DFT results

crystal  space group  theory  electron effective mass [m_e]
ScYO3  Cm  LDA  2.24